Simulation summary

According to MACE-MPA-0+D3(BJ) (machine-learned potential), Al4 As4 S1 Zn1 (R3m) has an average volume per atom of 22 Å3/atom.